Computed values

| Formula | System | Functional | Remark | pre-reaction complex (PRC) formation energy from the free gas molecule and the empty glass host [eV] |
|---|---|---|---|---|
| a-GeSe | reaction Ge-Ge + HCl → Ge-Cl + H-Ge of one molecule with one Ge-Ge bond, one 2.58 Å Ge–Ge bond picked for a low transition state, attacked Ge bonded to 3 Se and 1 Ge, leaving Ge bonded to 1 Se and 2 Ge at 93° and 97° to the bond | rev-vdW-DF2 on r2SCAN+rVV10 geometries | not checked against measurements; a learned potential made the glass | 0.22 |